Calculated properties

Compound & Symmetry & System & Theory & Remark & Density of states within about 0.4 eV of the Fermi level [states/eV per atom] \\
\hline
AgCu$_{3}$Se$_{2}$ & C2/m, no. 12 & - & DFT-LDA & - & 0.144 \\
In$_{5}$BAlP$_{7}$ & R3m, no. 160 & - & SG4 & - & 0.052 \\
Nb$_{4}$MoGa & P4/mcc, no. 124 & - & r2SCAN+rVV10 & - & 1.005 \\
Nb$_{6}$V$_{7}$ & R$\bar{3}$m, no. 166 & - & HSE & - & 0.753 \\
PdAgCuS$_{4}$ & Imma, no. 74 & at 1.5 GPa & HSE & doubtful: the average over energy may be far from the value at the Fermi level itself, and can even change the other way & 0.190 \\
NTe & Cmcm, no. 63 & started as Cmcm & SCAN+rVV10 & - & 0.216 \\
In$_{7}$Ge$_{5}$ & Pmm2, no. 25 & - & GGA-PBEsol & - & 0.409 \\
Ti4SiC3 & P63/mmc & - & GGA-PBEsol & - & 0.268 \\